Simulation summary

r2SCAN+rVV10 predicts that the (12-1) surface of Y₂Ge₂O₇ (P2₁/m) has a surface energy σ of 1.19 J/m^2.

DFT (r2SCAN) gives the (011) surface of BeGd₂SrO₅ (Pna2₁) a surface energy σ of 1.20 J/m^2.

r2SCAN+rVV10 gives the (011) surface of y-Y₂Si₂O₇ a surface energy σ of 1.34 J/m^2.

DFT (r2SCAN) predicts that the (001) surface of GaNi₉B₈ (Cmcm) (no spin) has a surface energy σ of 2.08 J/m^2.